Simulation summary

Ga$_{3}$GeMn$_{8}$ (Amm2) / DFT (r2SCAN) / mean separation ⟨d⟩ between gallium and its 9 closest neighbors 2.644 Å
Al$_{3}$Ca$_{2}$GaMg$_{10}$ (C2) / DFT-PBEsol / mean separation ⟨d⟩ between gallium and its 9 closest neighbors 2.912 Å / mean separation ⟨d⟩ between aluminum and its 9 closest neighbors 2.952 Å